Computed values

According to r2SCAN+D4, Mg2CdZnO4 (P3m1) has a harmonic mean of the directional hole effective masses of 1.132 mₑ.
At the SCAN+rVV10 level, Be2Mg3Se2Te3 (R3m) (+2% biaxial strain in the (0001) plane) shows a harmonic mean of the directional hole effective masses of 0.490 mₑ, an elastic strain energy of 5.660 meV/atom and an average in-plane stress (tensile positive) of 1.683 GPa.
According to r2SCAN meta-GGA, CdHgZn6Te8 (Cm) (+3% uniaxial strain along [010]) has a harmonic mean of the directional hole effective masses of 0.272 mₑ, an elastic strain energy of 4.436 meV/atom and an axial stress under uniaxial loading (tensile positive) of 1.578 GPa.
At the r2SCAN meta-GGA level, Ti3Ni3Ge2Si (Imm2) (on the lattice of Ti3Pt3Ge2Si) shows a harmonic mean of the directional hole effective masses of 0.827 mₑ.
At the LAK level, AgAuPbO2 (C2/c) shows a harmonic mean of the directional hole effective masses of 0.610 mₑ.
At the mBJ level, Ag2CdSiS2Se2 (C2) (+0.8% biaxial strain in the (001) plane) shows a harmonic mean of the directional hole effective masses of 1.288 mₑ.
According to rev-vdW-DF2+SOC, YHI2 (P63/mmc) has a harmonic mean of the directional hole effective masses of 1.464 mₑ.
According to HSE06 hybrid DFT, NiAs-type BaO (P63/mmc) (remark: doubtful: two programs disagree under PBEsol) has a harmonic mean of the directional hole effective masses of 0.836 mₑ.
According to r2SCAN meta-GGA, Ag3YGa2Se6 (I-4) has a harmonic mean of the directional hole effective masses of 1.652 mₑ.
According to HSE06 hybrid DFT, cubic CaSiO3 perovskite (-2.25% biaxial strain in the (001) plane) (remark: doubtful) has a harmonic mean of the directional hole effective masses of 0.868 mₑ.
At the LMBJ level, hexagonal GaP shows a harmonic mean of the directional hole effective masses of 0.352 mₑ. Measurements on GaP (phase not stated) find a hole mass of 0.6 m_e (4 K).
According to DFT (PBEsol), Ga2STe2 (Imm2) (+1.5% biaxial strain in the (100) plane) has a harmonic mean of the directional hole effective masses of 0.357 mₑ, an elastic strain energy of 2.365 meV/atom and an average in-plane stress (tensile positive) of 0.996 GPa.
At the DFT (PBEsol) level, RbAlP (C2/m) (+1.6% uniaxial strain along [010], other dimensions held) shows a harmonic mean of the directional hole effective masses of 0.453 mₑ, an elastic strain energy of 1.274 meV/atom and an axial stress under uniaxial loading (tensile positive) of 1.107 GPa.
According to r2SCAN+D3(BJ), GaAlSe3 (Cmc21) (-1% uniaxial strain along [001]) has a harmonic mean of the directional hole effective masses of 0.682 mₑ, an elastic strain energy of 0.986 meV/atom and an axial stress under uniaxial loading (tensile positive) of -1.306 GPa.
At the GLLB-SC level, chalcopyrite CuAlTe2 (-2.25% uniaxial strain along [001], other dimensions held) shows a harmonic mean of the directional hole effective masses of 0.318 mₑ.
At the MS-B86bl level, In4Ga2Se5S (P3m1) (at 8 GPa) shows a harmonic mean of the directional hole effective masses of 0.289 mₑ.
According to PBEsol+D3(BJ), MgCd3S2Se2 (R3m) has a harmonic mean of the directional hole effective masses of 0.307 mₑ, a Hill shear modulus of 14.67 GPa, a VRH Young's modulus of 40.68 GPa, an elastic stiffness constant C11 of 85.02 GPa and an elastic stiffness constant C12 of 50.15 GPa.
According to DFT (PBEsol), LiBaYICl5 (P1) (remark: doubtful) has a harmonic mean of the directional hole effective masses of 3.974 mₑ.
At the DFT (PBEsol) level, okayamalite (Ca2B2SiO7) (-2% uniaxial strain along [100]) (remark: doubtful) shows a harmonic mean of the directional hole effective masses of 3.273 mₑ.
At the r2SCAN meta-GGA level, tetragonal CaTiO3 (+2.4% uniaxial strain along [100], other dimensions held) (remark: doubtful) shows a harmonic mean of the directional hole effective masses of 1.879 mₑ.
At the mTASK level, n-butane (C4H10) (at 1 GPa) (remark: doubtful) shows a harmonic mean of the directional hole effective masses of 2.860 mₑ.
At the DFT (PBEsol) level, In2AlP2As (P3m1) (+1.6% biaxial strain in the (0001) plane, other dimensions held) shows a harmonic mean of the directional hole effective masses of 0.125 mₑ, an elastic strain energy of 6.144 meV/atom and an average in-plane stress (tensile positive) of 2.448 GPa.
According to r2SCAN meta-GGA, Ag3TlZrS4 (P-43m) (+1% biaxial strain in the (001) plane, other dimensions held) has a harmonic mean of the directional hole effective masses of 0.830 mₑ, an elastic strain energy of 1.245 meV/atom and an average in-plane stress (tensile positive) of 0.788 GPa.
At the DFT (PBEsol) level, K2Al2Se3S (Pm) shows a harmonic mean of the directional hole effective masses of 1.929 mₑ and a median photon energy hν for optical transitions of 6.221 eV.